Calculated properties

Within B2GP-PLYP-D3(BJ)//ωB97X-D3(BJ), Pd⁻ formation from gaseous Pd(CO) by electron attachment with loss of neutral CO (remark: not checked against measurements) is found to have a 0 K thermochemical threshold energy of 1.53 eV.

Within HSE06 on r2SCAN geometries, an O atom (bonded to 3 In and 1 Zn; 2.74 Å from the defect) at an O vacancy holding one H (charge +1; as H on metal; the missing O was bonded to 2 In, 1 Ga and 1 Zn; nearest metals In at 2.1 Å, Ga at 2.1 Å, In at 2.2 Å, Zn at 2.4 Å and Zn at 3.4 Å) in a-InGaZnO (In:Ga:Zn = 4:1:1) (remark: such values missed their lab check; a learned potential made the glass) is found to have a ¹⁷O NMR quadrupolar coupling parameter C_Q of 1.73 MHz.

polar orthorhombic (Pca21) HfO2 with Ti on 9.38% of the cation sites (stress-free, one quasi-random Hf29Ti3O64 cell, uniform polarization reversal with oxygen crossing the cation planes, through Pbcm) was studied in HSE06 on r2SCAN+rVV10 geometries (remark: not checked against measurements), where its polarization reversal barrier equals 175.9 meV per formula unit.

Within r2SCAN with HSE06 band edges + a hydrogenic model with r2SCAN's band mass, a Ru interstitial defect (Ru_i) in bixbyite In2O3 (Ia-3, No. 206) (growth conditions chosen to minimise the dopant's formation energy, Ru chemical potential 0 eV referenced to the element) (remark: a lower state may be missing; not checked against measurements) is found to have an E_form at the VBM (q = +1) of 1.30 eV and an E_form at the VBM (q = 0) of 3.88 eV.

Within DFT (r2SCAN), Co on Ga's site in InGaZnO4 (P2/m) (with its cations ordered, net spin 3 μB at charge +1 and 4 μB at charge 0) (remark: the spin is unsure) is found to have a mass-weighted displacement ΔQ between charge states +1 and 0 of 1.74 amu^½ Å and a largest atomic displacement between the +1 and 0 charge states of 0.17 Å.

Within LAK on r2SCAN geometries, a Zn atom (neighbours O at 1.91, 1.99, 2.00 and 2.03 Å; nearest metal Zn at 2.76 Å; 2.0 Å from the defect) at an O vacancy (charge +2; the missing O was bonded to 2 In, 1 Ga and 1 Zn; nearest metals Zn at 2.0 Å, In at 2.3 Å, In at 2.4 Å, Ga at 2.5 Å and Ga at 2.7 Å) in a-InGaZnO (In:Ga:Zn = 4:2:3) (remark: such values missed their lab check; a learned potential made the glass) is found to have a C_Q(⁶⁷Zn) of 37.1 MHz and a quadrupole asymmetry parameter η of 0.39.

An O atom (bonded to 4 In at 2.10 to 2.26 Å) (the higher in coupling of 2 such) in a-InGaZnO (In:Ga:Zn = 10:1:1) (quenched structure 3, no defects) was studied in DFT (r2SCAN) (remark: such values missed their lab check; a learned potential made the glass), where its ¹⁷O NMR quadrupolar coupling parameter C_Q equals 2.11 MHz and its quadrupole asymmetry parameter η equals 0.46.

Within hybrid DFT (HSE06), a complex of a Si-for-Hf substitution and the O vacancy (Si_Hf–V_O) in monoclinic HfO2 (charge -1, spin 1/2, on the O site with 3 Hf at a mean 2.08 Å, about C1 symmetry, nucleus: Hf with 6 O at 2.02 to 2.20 Å, 3.42 Å from the atom with the most spin) (remark: the isotropic part lacks core polarization) is found to have a smallest-magnitude principal value of the ¹⁷⁷Hf hyperfine tensor of 26.3 MHz, an intermediate-magnitude principal value of the ¹⁷⁷Hf hyperfine tensor of 28.1 MHz and a ¹⁷⁷Hf HFC principal value Aii (greatest in magnitude) of 34.1 MHz.

Within collision-limit rate theory on ωB97M-V//ωB97X-D3(BJ), the gas-phase ligand exchange Ti(CH3CH(CH3)O)4 + AlH3 → TiH(CH3CH(CH3)O)3 + AlH2(CH3CH(CH3)O) (remark: not checked against measurements; no saddle was found, and the real rate may be far lower; the pair may be trapped as a complex) is found to have an upper-bound log₁₀[k∞(100 °C)/(cm³ molec⁻¹ s⁻¹)] of -9.4, an upper-bound log₁₀[k∞(200 °C)/(cm³ molec⁻¹ s⁻¹)] of -9.3, an upper-bound log₁₀[k∞(300 °C)/(cm³ molec⁻¹ s⁻¹)] of -9.3 and an upper-bound log₁₀[k∞(400 °C)/(cm³ molec⁻¹ s⁻¹)] of -9.3.

Within rev-vdW-DF2, the reaction Ni(Me-amd)2* → Ni(Me-amd)* + Me-amd* on Ni-terminated δ-Ni2Si(100) (axes b < a < c) precovered with 6.4 CH3 per nm² (1.57 nm² cell, Me-amd: N,N'-dimethylacetamidinate) (remark: this method missed its lab check on clean surfaces' barriers; the surface itself rearranges; the layer rearranges into a higher form than its reference, and a lower one may exist; the barrier may be too high, as the path starts above the reactants' lowest state; the saddle has no imaginary mode on a rigid slab; DFT didn't follow the whole path; the saddle is mainly another motion than the bond's breaking) is found to have an activation barrier relative to the adsorbed reactant of 0.74 eV.

Within r2SCAN with HSE06 band edges, a Mo interstitial defect (Mo_i) in zinc-blende GaAs (remark: a lower state may be missing) is found to have a highest thermodynamically stable charge state of 2 e and a lowest stable defect charge state of 0.00 e.

gaseous CCl2I⁻ (singlet, anion of: dichloroiodomethyl radical) was studied in ωB97X-D3(BJ), where its central atom–ligand distance d(C–Cl) equals 1.844 Å, its internuclear separation R(C–I) equals 2.262 Å, its θ(Cl–C–Cl) equals 104 ° and its Cl–C–I angle equals 103 °.

Within transition-state theory on r2SCAN+rVV10, the reaction SnH4(g) → SnH3* + H* (dissociative adsorption) at two bonded surface atoms (bare Ge and bare Ge) on Ge(110) surface with its remaining dangling bonds terminated by H (periodic surface cell, 1.36 nm²) (remark: this method missed its lab check on barriers) is found to have a log₁₀ of the rate of crossing the barrier from the gas, per free site, in s⁻¹, at p = 1 Torr and T = 300 °C of 3.1, a log₁₀ of the rate of crossing the barrier from the gas, per free site, in s⁻¹, at p = 1 Torr and T = 400 °C of 3.0, a log₁₀ of the rate of crossing the barrier from the gas, per free site, in s⁻¹, at p = 1 Torr and T = 500 °C of 3.0, a log10 of the rate constant in s⁻¹ from the adsorbed state at 300 °C of 9.3, a log10 of the rate constant in s⁻¹ from the adsorbed state at 400 °C of 9.8 and a log10 of the rate constant in s⁻¹ from the adsorbed state at 500 °C of 10.1.

a free-standing (110) film of 10 cation layers cut from rock salt (Fm-3m) MgO (2×2 cell, with 2 NH3 taken up on each face per 50 Å² cell) was studied in LDA on r2SCAN+rVV10 geometries (remark: not checked against measurements; sensitive to the arrangement of H), where its unsigned vacuum potential jump ΔV_vac between opposite faces equals 0.01 eV.

Within r2SCAN+rVV10, (0001)-oriented wurtzite Al0.67Sc0.33N between short-circuited silicon-terminated NiSi2(111) electrodes (8 cation planes thick, ordered alloy with zigzag chains of the rarer cation, fluorite-type NiSi2 strained to fit the film, abrupt single-domain model, planes counted from the interface that the polarization points away from) (remark: not checked against measurements) is found to have a LDOS at EF (cation plane 1) of 0.0048 per eV per cation, a LDOS at EF (cation plane 2) of 0.00068 per eV per cation, a LDOS at EF (cation plane 3) of 7.6e-05 per eV per cation, a LDOS at EF (cation plane 4) of 1.9e-05 per eV per cation, a LDOS at EF (cation plane 5) of 5.9e-05 per eV per cation and a LDOS at EF (cation plane 6) of 0.00029 per eV per cation.

a 5-layer stack of BN in Ab Bc Cb Ba Ab stacking (sites lettered from the bottom, anions in capitals) was studied in r2SCAN+rVV10 (remark: not checked against measurements), where its E_VBM(K) − E_vac (top side) equals -5.848 eV, its projected weight of the highest-energy valence band state on layer 1 from the bottom equals 100 %, its projected weight of the highest-energy valence band state on layer 2 from the bottom equals 0.00 %, its projected weight of the highest-energy valence band state on layer 3 from the bottom equals 0.00 %, its projected weight of the highest-energy valence band state on layer 4 from the bottom equals 0.00 % and its projected weight of the highest-energy valence band state on layer 5 from the bottom equals 0.00 %.